Simulation summary

At the r²SCAN+U+rVV10 level, TiCl3 (P-1) shows a slope of Eg versus pressure of -82.3 meV/GPa, a calculated bandgap volume deformation potential αV of 1.40 eV, a calculated aV (lowest direct gap) of 1.49 eV, a logarithmic volume derivative of the magnetic moment of 0.08 and a K of 17.0 GPa.

According to r²SCAN+rVV10, rhombohedral LaSrAsTe (R3m, rhombohedral) has a slope of Eg versus pressure of -46.1 meV/GPa, a calculated bandgap volume deformation potential αV of 2.31 eV, a calculated aV (lowest direct gap) of 2.24 eV and a K of 50.1 GPa.

According to r²SCAN+U, monoclinic TaTiCa2O6 (P2_1/m, monoclinic) has a slope of Eg versus pressure of -21.0 meV/GPa, a calculated bandgap volume deformation potential αV of 3.56 eV, a calculated aV (lowest direct gap) of 3.40 eV, a logarithmic volume derivative of the magnetic moment of 0.29 and a K of 169 GPa.

At the r²SCAN level, monoclinic LaAsO3 (P2_1/c, monoclinic) shows a slope of Eg versus pressure of -3.2 meV/GPa, a calculated bandgap volume deformation potential αV of 0.25 eV, a calculated aV (lowest direct gap) of 0.26 eV and a K of 76.5 GPa.

At the r²SCAN level, rhombohedral Cu6PS5Br (R3c, rhombohedral) shows a slope of Eg versus pressure of 8.5 meV/GPa, a calculated bandgap volume deformation potential αV of -0.64 eV, a calculated aV (lowest direct gap) of -0.64 eV and a K of 75.3 GPa.

According to r²SCAN, α-KB3H8 has a slope of Eg versus pressure of -160 meV/GPa, a calculated bandgap volume deformation potential αV of 1.73 eV, a calculated aV (lowest direct gap) of 3.39 eV and a K of 10.8 GPa.

At the r²SCAN level, triclinic MoYbO4Cl (P-1, triclinic) shows a slope of Eg versus pressure of 36.2 meV/GPa, a calculated bandgap volume deformation potential αV of -2.28 eV, a calculated aV (lowest direct gap) of -2.14 eV, a logarithmic volume derivative of the magnetic moment of 0.03 and a K of 63.0 GPa.

At the r²SCAN level, MgHgS2 (P3m1) shows a slope of Eg versus pressure of 40.8 meV/GPa, a calculated bandgap volume deformation potential αV of -2.39 eV, a calculated aV (lowest direct gap) of -2.39 eV and a K of 58.7 GPa.

According to r²SCAN+U, O'3-MnNaO2 has a slope of Eg versus pressure of -23.2 meV/GPa, a calculated bandgap volume deformation potential αV of 2.23 eV, a calculated aV (lowest direct gap) of 2.12 eV, a logarithmic volume derivative of the magnetic moment of 0.14 and a K of 96.0 GPa.

At the r²SCAN level, trigonal InAg2YO4 (P-3m1, trigonal) shows a slope of Eg versus pressure of 24.0 meV/GPa, a calculated bandgap volume deformation potential αV of -2.78 eV, a calculated aV (lowest direct gap) of -4.76 eV and a K of 116 GPa.

According to r²SCAN, monoclinic TaAg3Ca2O6 (C2/m, monoclinic) has a slope of Eg versus pressure of 11.3 meV/GPa, a calculated bandgap volume deformation potential αV of -1.11 eV, a calculated aV (lowest direct gap) of -0.82 eV and a K of 98.3 GPa.

At the r²SCAN level, rhombohedral Cr8Fe2NiCuS16 (R3m, rhombohedral) shows a slope of Eg versus pressure of 0.3 meV/GPa, a calculated bandgap volume deformation potential αV of -0.03 eV, a logarithmic volume derivative of the magnetic moment of 0.54 and a K of 93.9 GPa.

According to r²SCAN, Ca2SeS (P4/nmm) has a slope of Eg versus pressure of -43.9 meV/GPa, a calculated bandgap volume deformation potential αV of 2.46 eV, a calculated aV (lowest direct gap) of 2.46 eV and a K of 56.0 GPa.

According to r²SCAN, hexagonal In2Zn2O5 (P6_3/mmc, hexagonal) has a slope of Eg versus pressure of 20.3 meV/GPa, a calculated bandgap volume deformation potential αV of -3.10 eV, a calculated aV (lowest direct gap) of -3.10 eV and a K of 153 GPa.

According to r²SCAN+rVV10, Cs2ThCl6 (P-3m1) has a slope of Eg versus pressure of 5.8 meV/GPa, a calculated bandgap volume deformation potential αV of -0.10 eV, a calculated aV (lowest direct gap) of -0.15 eV and a K of 17.5 GPa.

At the r²SCAN+rVV10 level, double perovskite BiNaCs2Cl6 shows a slope of Eg versus pressure of 14.1 meV/GPa, a calculated bandgap volume deformation potential αV of -0.33 eV, a calculated aV (lowest direct gap) of -0.65 eV and a K of 23.6 GPa.

At the r²SCAN+rVV10 level, Li2Ba4Cd3P6 (Cmcm) shows a slope of Eg versus pressure of -12.9 meV/GPa, a calculated bandgap volume deformation potential αV of 0.66 eV, a calculated aV (lowest direct gap) of 0.89 eV and a K of 51.1 GPa.

According to r²SCAN, α-Zr2N2S has a slope of Eg versus pressure of 1.9 meV/GPa, a calculated bandgap volume deformation potential αV of -0.32 eV, a calculated aV (lowest direct gap) of -0.81 eV and a K of 168 GPa.

According to r²SCAN, trigonal SrGe4O9 (P321, trigonal) has a slope of Eg versus pressure of 60.5 meV/GPa, a calculated bandgap volume deformation potential αV of -5.97 eV, a calculated aV (lowest direct gap) of -6.14 eV and a K of 98.8 GPa.

According to r²SCAN+rVV10, monoclinic TaFeTe2 (Cm, monoclinic) has a slope of Eg versus pressure of -5.1 meV/GPa, a calculated bandgap volume deformation potential αV of 0.16 eV, a logarithmic volume derivative of the magnetic moment of 0.83 and a K of 32.3 GPa.

According to r²SCAN+rVV10, tetragonal Ba5Sb3O (I4/mcm, tetragonal) has a slope of Eg versus pressure of -18.5 meV/GPa, a calculated bandgap volume deformation potential αV of 0.57 eV, a calculated aV (lowest direct gap) of 0.35 eV, a logarithmic volume derivative of the magnetic moment of 0.38 and a K of 30.7 GPa.

At the r²SCAN+U level, orthorhombic FeMgGeO4 (Imma, orthorhombic) shows a slope of Eg versus pressure of 17.9 meV/GPa, a calculated bandgap volume deformation potential αV of -3.24 eV, a calculated aV (lowest direct gap) of -3.24 eV, a logarithmic volume derivative of the magnetic moment of 0.09 and a K of 181 GPa.

According to r²SCAN, monoclinic CsTmSeO3Cl2 (P2_1/c, monoclinic) (remark: 4f levels left out) has a slope of Eg versus pressure of -52.6 meV/GPa, a calculated bandgap volume deformation potential αV of 1.11 eV, a calculated aV (lowest direct gap) of 1.00 eV and a K of 21.1 GPa.

According to r²SCAN, tetragonal Ga5AgS8 (P-42m, tetragonal) has a slope of Eg versus pressure of 42.3 meV/GPa, a calculated bandgap volume deformation potential αV of -1.83 eV, a calculated aV (lowest direct gap) of -2.03 eV and a K of 43.3 GPa.